Simulation summary

Q: What does r2SCAN+rVV10 give for the Ni2Ti3Zr2(010) surface (C2/m, monoclinic) (9.7 Å slab)?
A: The work function Φ is 3.9 eV.